DFT results

Q: What does r2SCAN meta-GGA give for a complex of substitutional lithium on the zinc site and a selenium vacancy (Li_Zn–V_Se) in zinc monoselenide (C3v-symmetric defect, net charge -1) (remark: the structure may be metastable in r2SCAN)?
A: The mean Li–Se distance over 3 neighbors of the defect Li atom in a 64-site cell with one k-point is 2.481 Å and the total spin magnetic moment is 0 Bohr magnetons.